Simulation summary

monoclinic zirconia, complex of substitutional fluorine on the oxygen site and substitutional strontium on the zirconium site (F_{O}–Sr_{Zr}), net charge 0, electron spin 1/2, host O site with 3 bonds to Zr averaging 2.09 Å, symmetry close to C1
functional: r²SCAN on HSE06 geometries
remark: this charge is never the stable one
total spin population on the F atoms: 0.00 electrons
total spin population on the O atoms: 1.01 electrons
total spin population on the Sr atoms: 0.02 electrons
total spin population on the Zr atoms: -0.03 electrons